Calculated properties

Crystal, Symmetry, System, Theory, Remark, Result
Ca₄Ga₂N, I4₁/amd, "(101) surface, 9.3 Å thick", HSE06, doubtful: it includes the strain energy of another functional's geometry, surface energy σ 0.72 J/m²
SrMg₂Sn₄, P1̄, "Ga at the Sn position (site 4 of 4), sublattice concentration 1/16", AM05, -, density of states within about 0.4 eV of the Fermi energy 0.398 states/eV per atom
MnPdCoNi₅, Amm2, -, r2SCAN, -, total magnetic moment per atom 1.19 μB per atom
potassium μ-oxo-bis(pentachlororuthenate(IV)), I4/mmm, "Te at the Cl position (1-fold site), sublattice concentration 1/20", GW (G₀W₀@r2SCAN), -, computed largest eigenvalue gap in the neighborhood of the Fermi level 1.605 eV; computed E_LUMO − E_HOMO 1.605 eV
LaPdAuIn, R3m, "(112̄0) surface, 9.4 Å thick", r2SCAN, -, computed energy band gap 0.00 eV
Co₉B₂Ge₄, I4̄2m, "neutral O interstitial defect, 30-site supercell", PBEsol, -, density of states within about 0.4 eV of the Fermi energy 0.900 states/eV per atom; near-EF spin polarization -9.36 %; net spin magnetization integrated over the cell 3.58 Bohr magnetons; highest spin moment of any atom 0.401 Bohr magnetons
Cu3Au-type Ni₃Sn, -, "Cr at the Sn position, sublattice concentration 1/8", HSE06, "doubtful: the cells may be in different spin or electronic states, so their differences needn't come from the stated change", density of states within about 0.4 eV of the Fermi energy 0.332 states/eV per atom; near-EF spin polarization 10.20 %; net spin magnetization integrated over the cell 10.97 Bohr magnetons
Ge₂Si₅, C2/m, "(100) surface, 15.7 Å thick hydrogen-passivated film", MVS, -, electron affinity 3.65 eV
HfZr₂Ag, P4/mmm, "(110) surface, 6.7 Å thick", HSE06, -, computed energy band gap 0.00 eV
montebrasite (LiHAlPO₅), -, "neutral antisite Li on the Al sublattice (site 1 of 2), 36-atom host supercell, chemical potentials taken from the elemental phases", MACE-MPA-0 (machine-learned potential), -, E_f 6.70 eV
Zr2MoGe2, P4/mbm, -, TM, -, E_form -0.82 eV atom⁻¹
Sc₆Ag₅Bi, Immm, "neutral Ag vacancy (site 1 of 3), 24-site supercell", HSE06, -, density of states within about 0.4 eV of the Fermi energy 0.587 states/eV per atom
PtAg₂, P2/m, -, MS-B86bl, doubtful: it includes the strain energy of another functional's geometry, E_form 0.01 eV atom⁻¹
Sn2Ge5, P1, "neutral Sn vacancy (site 1 of 4), 28-atom cell, Sn-rich", PET-MAD-S 1.6 (machine-learned potential), -, E_f 2.13 eV
ordered Cd₀.₄Zn₀.₆S₀.₂Se₀.₈, R3m, "neutral Zn vacancy (site 1 of 3), 30-site supercell", r2SCAN, -, mean radial displacement of the defect's first coordination shell (positive outward) -0.074 angstrom; maximum change in position of a host atom 0.273 angstrom
BaB2SnO6, R-3, "Ga substituting for Sn, 1 in 4", r2SCAN, -, "lattice parameter along the a axis 5.028 angstrom; cell length c 17.50 angstrom; doped-site bond distance d_avg, averaged over the 6 nearest neighbours 1.990 angstrom; per-atom volume change ΔV/V0 -1.242 %"
ordered Hf₀.₅Ti₀.₅N, I4₁/amd, "(001) surface, 6.5 Å thick", r2SCAN, -, workfunction 2.29 eV
Zr₃GeO₈, P4̄3m, -, r2SCAN, -, E_form -3.28 eV atom⁻¹
Ti₃V₂N₄, C2/m, "(001) surface, 12.4 Å thick", LDA, -, workfunction 4.04 eV
Ba₂IrCuO₆, Fm3̄m, -, vdW-DF2, -, density of states within about 0.4 eV of the Fermi energy 0.977 states/eV per atom; highest spin moment of any atom 0.002 Bohr magnetons
CaNb₂Ru₃, P4/mmm, -, WC, -, density of states within about 0.4 eV of the Fermi energy 0.649 states/eV per atom
Sr₂In₂O₅, -, "(100) surface slab, ~14 Å thick, indexed on the ordered crystal's axes, outermost Sr replaced by Ca", PBEsol, -, mean nearest-neighbour distance 2.222 angstrom; vertical height h between the lowest and highest atoms 12.29 angstrom; substituent–host NN distance in the slab 2.440 angstrom
NiCu₂Sn₄, R3̄m, "(0001) surface, 8.8 Å thick", r2SCAN, -, mean nearest-neighbour distance 2.581 angstrom; vertical distance between the film's topmost and bottommost nuclei 6.963 angstrom; separation of the closest pair of atoms 2.470 angstrom
CaSnO3, R-3, "Ru substituting for Sn, 1 in 8", r2SCAN, -, net spin magnetization integrated over the cell 2 Bohr magnetons